Simulation summary

| Compound | Space group | System | Method | Remark | Result | observed |
|---|---|---|---|---|---|---|
| Tm-Cu-Sn compound Tm3Cu4Sn4 | C2/m | (20-1) face | DFT (r2SCAN) | on (20−1), with the saddle 0.07 eV below the gas | r²SCAN barrier height Eb for dissociative chemisorption of gaseous NH3 0.00 eV | - |
| CrVO4-type TlPO4 | - | - | r²SCAN+rVV10 | - | ρ 6.44 g/cm3; formation energy with respect to competing phases -34 meV/atom; atomization energy per atom 4.69 eV per atom | - |
| Br–Si–O–Si(NH)–NH2 dimers | - | - | Quantum ESPRESSO (PBE, equivalent core) | - | O 1s core-level shift -0.44 eV; Si 2p chemical shift for the left atom 1.52 eV | - |
| zircon-type VLuO4 | - | - | DFT (r2SCAN) | - | ρ 6.29 g/cm3; formation energy with respect to competing phases -196 meV/atom; atomization energy per atom 6.64 eV per atom | density 6.23 g/cm³ (zircon type) |
| Hf2Pd3Au3 | P-4m2 | (112) surface | RPBE | - | DFT (RPBE) adsorption energy for C* 3.30 eV; DFT (RPBE) adsorption energy for O* -0.81 eV; carbon adsorption energy minus oxygen adsorption energy calculated with the RPBE functional 4.11 eV | - |
| lead titanium oxide (PbTi2O6) | P-31m | (10-11) face | band alignment in G0W0 (on r²SCAN's bands) | - | G0W0 ionization potential of the most stable surface 8.30 eV; electron affinity χ at the G_0W_0 level 5.88 eV | - |
| titanium copper nitride (Ti2CuN) | P6_3/mmc | (10-10) face | DFT (r2SCAN) | - | γ_surf 1.87 J/m2 | - |
| cubic perovskite CaCsCl3 | Pm-3m | - | r²SCAN+rVV10 | - | cell volume per atom 30.9 A^3/atom | - |